Simulation summary

Sc3In5 (Cmmm) was studied in MACE-MPA-0 (machine-learned potential), where its E<sub>form</sub> equals -0.36 eV atom⁻¹.
Within DFT (r2SCAN), SnZn<sub>5</sub>Se<sub>5</sub>Te (No. 156) is found to have an E<sub>form</sub> of -0.52 eV atom⁻¹.